r²SCAN+U run on Ti2SnTaO8 (space group Cmmm) finished: 3d orbital population per Ti atom (occupied states) = 1.9, centroid of the occupied Ti 3d PDOS (E_VBM = 0) = -4.69 eV, 5s orbital population per Sn atom (occupied states) = 0.6, centroid of the occupied Sn 5s PDOS (E_VBM = 0) = -9.08 eV, 5p orbital population per Sn atom (occupied states) = 0.8, centroid of the occupied Sn 5p PDOS (E_VBM = 0) = -6.83 eV
r2SCAN run on ordered Hf0.5Ti0.5Cu2 (space group Cmmm, no. 65) finished: slope of ln(magnetic moment) vs. ln(volume) = 0.97, bulk modulus −V(∂P/∂V) = 148 GPa